Computed values

Crystal & Space group & Case & Theory & Result \\
\hline
C4H6N6O3 & C2/c, #15 & (001) in-plane biaxial strain of -1.2% & rVV10 & strain energy Es 0.414 meV/atom; avg. in-plane stress (+ = tension) -0.588 GPa \\
AgCu7 & Fm-3m, #225 & - & N12 & V/N 12.4 A^3/atom \\
cabriite (Pd2CuSn) & - & - & TPSS & DOS within ~0.4 eV of EF 0.458 states/eV per atom \\
BaAuAlF6 & P312, #149 & pressurized to 1.5 GPa & r2SCAN & calculated Eg^dir 1.943 eV \\